When Ca2B2O5 (P21/c) is measured, the density is 2.85 g/cm³. With r2SCAN, we obtain for Ca2B2O5 (space group P2_1/c) a D_calc of 2.79 g/cc, a ΔE vs. competing phases of -2 meV/atom and an E_coh per atom of 6.48 eV per atom.